Q: What does GGA-PBEsol give for dicobalt germanide (No. 62)?
A: The longest distance from Ge to its first shell of neighbours is 2.631 Å.

Q: What does HSE12s give for hexagonal triuranium octoxide?
A: The net magnetic moment is 0.18 μB per atom.

Q: What does GGA-PBEsol give for MnRhAgSn (F-43m) (remark: without LO-TO splitting)?
A: The highest zone-center phonon frequency is 184 cm⁻¹.

Task: estimate the GGA-PBEsol result for In2Si2O7 (C2/m) (at 10 GPa).
Answer: onset of strong absorption (10 per μm) 5.057 eV, reflectance at 589 nm 9.356 %, refractive index at 589 nm 1.881, extinction coefficient at 589 nm 0.000, refractive index at 193 nm 2.040 and extinction coefficient at 193 nm 0.469